Calculated properties

We ran DFT (r2SCAN) on a neutral vacant Al site in tetragonal TiCo2Al2 (I4/mmm) (calculated in a cell of 25 atoms) (remark: doubtful) and found that its total spin magnetic moment of the cell is 21.37 μB.
When the (100) surface of orthorhombic Ag2CuSn (Pmmn) (6.9 Å thick film) is calculated with DFT (PBEsol), the workfunction is 4.60 eV.
We ran hybrid DFT (HSE06) on P at the S position in tetragonal AuCu2GaS4 (I-42m) (sublattice concentration 1/16) and found that its electronic density of states near the Fermi level (within about 0.4 eV) is 0.413 states/eV per atom.
When the (001) surface of Hf3Ti2N5 (I4/mmm) (11.0 Å film) is calculated with HISS, the electronic density of states near the Fermi level (within about 0.2 eV) is 0.328 states/eV per atom.